DFT results

Calculations on the dangling orbital on indium coordinated by two P and one O in the vicinity of the interface that Al2O3 forms with the In-terminated (001) surface of InP (0.5 Å into the InP from interface 1, the upper cation-terminated (001) face of InP against Al2O3, total charge +1, reaction: In-H → bare In + H in a nearby bond) with HISS (remark: one path at one site in one model; the bonds that change differ from those named; not checked against measurements) yield an ETS relative to neutral passivated site + hole at InP VBM of 0.31 eV and a final-state energy relative to the neutral passivated site and a hole at the valence-band top of InP of -0.45 eV.